Computed values

Crystal & Space group & Theory & Average DOS within approximately ±0.2 eV of the Fermi level [states/eV per atom] \\
\hline
Sc$_{4}$FePd$_{2}$Zn & R-3m & DFT (LDA) & 0.620 \\